DFT results

With HSE06+D3, we obtain for digallium trisulfide (space group R-3m) a calculated band gap of 0.86 eV. As measured, Ga2S3 (α, monoclinic, Cc) has an optical gap of 3.44 eV.

Calculations on Cd15Be8ZrO24 (space group P1) with r²SCAN yield a volume of 12.1 Å³ per atom.

Calculations on ordered ZnTe0.25Se0.75 (space group R3m) with G0W0 with spin-orbit coupling yield a calculated band gap of 1.55 eV.

Calculations on CaLaCo4As4 (space group P4/mmm) with GGA-PBEsol yield a calculated band gap of 0.00 eV.